DFT results

BLYP predicts that Pb$_{3}$HfSn$_{2}$O$_{9}$ (Cmmm, orthorhombic) has a ΔH$_{f}$ of -1.75 eV atom⁻¹. DFT-LDA predicts that Hg$_{6}$SSe$_{2}$Te$_{3}$ (P3m1, trigonal) (remark: doubtful: it includes the strain energy of another functional's geometry) has a ΔH$_{f}$ of -0.16 eV atom⁻¹. DFT (PBEsol) gives Co$_{3}$NiAl$_{4}$ (R3, rhombohedral) a ΔH$_{f}$ of -0.48 eV atom⁻¹. PBE+U gives quadruple perovskite Cu$_{3}$Mn$_{4}$BiO$_{12}$ a ΔH$_{f}$ of -1.54 eV atom⁻¹.